First-principles data

zinc-blende SiGe, Fe interstitial, an ordered alloy, charge +1, spin 3/2, about C3v symmetry, nucleus: Ge with 4 Si at 2.38 to 2.40 Å, 4.89 Å from the atom with the most spin | DD-PBE0 on HSE06 geometries (remark: the isotropic part lacks core polarization) | isotropic ⁷³Ge hyperfine coupling a: -1.50 MHz | axial ⁷³Ge hyperfine coupling b (A∥ = a + 2b): -0.79 MHz
diamond-cubic Ge in #227, vacancy, at the measured lattice, charge -2, spin 1, about C3v symmetry, nucleus: Ge with 4 Ge at 2.45 to 2.51 Å, 2.51 Å from the atom with the most spin, mean of 6 alike | r2SCAN on HSE06 geometries (remark: the ground state is unsure; probably depends on the cell's size; sensitive to the k-mesh; rough, as it's sensitive to the k-mesh; the isotropic part lacks core polarization) | isotropic ⁷³Ge hyperfine coupling a: -7.65 MHz | axial ⁷³Ge hyperfine coupling b (A∥ = a + 2b): -1.44 MHz
rutile GeO2 in P42/mnm, vacancy of Ge next to a vacancy of O, charge -1, spin 1/2, about Cs symmetry, nucleus: Ge with 6 O at 1.87 to 1.90 Å, 1.9 Å from the atom with the most spin | DD-PBE0 on HSE06 geometries (remark: the isotropic part lacks core polarization) | isotropic ⁷³Ge hyperfine coupling a: 11.5 MHz | axial ⁷³Ge hyperfine coupling b (A∥ = a + 2b): 0.28 MHz